tetragonal cesium potassium sulfide (CsKS) (space group P4/nmm) was studied in HSEsol, where its calculated least direct gap equals 3.33 eV, its density equals 3.26 g/cm³ and its energy above competing phases equals 17 meV/atom.